Simulation summary

- Si-I, substitutional Bi dopant: HSE06 distance from the Bi atom to its nearest neighbour, Si (charge +1) 2.58 Å, displacement of the Bi atom from the lattice site (charge +1) 0.05 Å